First-principles data

WRuO4 (Cmmm, #65), +1% biaxial strain in the (010) plane by rev-vdW-DF2 → average DOS within approximately ±0.2 eV of the Fermi level 0.477 states/eV per atom
Mg6S3SeTe2 (P3m1, #156) by PW91 → E_f -1.26 eV/atom